Computed values

We ran r2SCAN+rVV10 on an isolated sheet of HPbOI (C2/m, No. 12) (2 layers thick) and found that its vertical distance between the top and bottom atoms is 11.02 Å and its average interlayer spacing is 6.824 Å.
We ran HSE12s on the (001) surface of Y2FeC2 (C2/m) (5.6 Å film) and found that its net magnetic moment μ is 0.41 μB/atom.